First-principles data

- TlAlGeSiO6 in I41/a, (110) surface: r²SCAN surface energy σ 1.1 J m-2
- cubic Re<sub>3</sub>Ni(221) in Pm-3m, No. 221, no spin: PBEsol surface energy σ 3.2 J m-2
- cubic Nb<sub>4</sub>Ga<sub>2</sub>C(100) in Fd-3m, No. 227: r²SCAN surface energy σ 2.5 J m-2
- orthorhombic Li<sub>2</sub>Ga(100) in Cmcm, No. 63: r²SCAN surface energy σ 0.6 J m-2
- tetragonal HfZrRh<sub>2</sub>Sb<sub>2</sub>(113) in P-4m2, No. 115: r²SCAN surface energy σ 1.8 J m-2
- orthorhombic Ho<sub>2</sub>Pt(010) in Pnma, No. 62: r²SCAN surface energy σ 1.2 J m-2
- tetragonal BaNi<sub>2</sub>P<sub>8</sub>(111) in I4/mmm, No. 139, no spin: r²SCAN (remark: perhaps lowered by a distortion) surface energy σ 0.3 J m-2
- Y3Ta3NiOsIr4Sb6 in Pmm2, (130) surface, no spin: r²SCAN surface energy σ 1.7 J m-2
- tetragonal CsBaBi(101) in P4/nmm, No. 129: r²SCAN surface energy σ 0.2 J m-2
- rhombohedral ScBr<sub>3</sub>(10-17) in R-3, No. 148: r2SCAN+rVV10 surface energy σ 0.2 J m-2
- cubic Co<sub>2</sub>P(331) in Fm-3m, No. 225, no spin: PBEsol surface energy σ 2.5 J m-2
- trigonal Ba<sub>3</sub>ScSbTeS<sub>3</sub>(12-30) in P-3, No. 147: r2SCAN+rVV10 surface energy σ 0.7 J m-2
- trigonal CaCdS<sub>2</sub>(01-12) in P3m1, No. 156: r²SCAN surface energy σ 0.6 J m-2
- orthorhombic ScSbTe<sub>3</sub>(102) in Pnma, No. 62: r2SCAN+rVV10 (remark: may be polar) surface energy σ 0.3 J m-2
- monoclinic BiRh<sub>2</sub>AsTe<sub>2</sub>(10-1) in P2<sub>1</sub>, No. 4: r2SCAN+rVV10 surface energy σ 1.1 J m-2
- trigonal Pb<sub>4</sub>La<sub>4</sub>Ti<sub>7</sub>O<sub>24</sub>(10-11) in P-3, No. 147: r²SCAN surface energy σ 1.0 J m-2
- monoclinic Zn<sub>8</sub>CrSn<sub>3</sub>O<sub>2</sub>N<sub>10</sub>(130) in Pc, No. 7, no spin: r²SCAN (remark: may be polar) surface energy σ 1.2 J m-2
- LaNdRhIrO6 in Cm, (010) surface: r²SCAN surface energy σ 1.6 J m-2
- MoSi2 in P6222, (10-12) surface: r²SCAN surface energy σ 2.3 J m-2
- tetragonal Ta<sub>2</sub>VB<sub>2</sub>(310) in P4/mbm, No. 127: r²SCAN surface energy σ 3.8 J m-2
- trigonal Sc<sub>2</sub>SbI<sub>2</sub>(0001) in P-3m1, No. 164: r²SCAN surface energy σ 0.0 J m-2
- tetragonal Fe<sub>3</sub>Ni(103) in P4/mmm, No. 123: r²SCAN surface energy σ 2.5 J m-2
- tetragonal TlCu<sub>2</sub>Se<sub>2</sub>(103) in I4/mmm, No. 139: r²SCAN surface energy σ 0.3 J m-2
- orthorhombic SnO(120) in Pmn2<sub>1</sub>, No. 31: r2SCAN+rVV10 surface energy σ 0.5 J m-2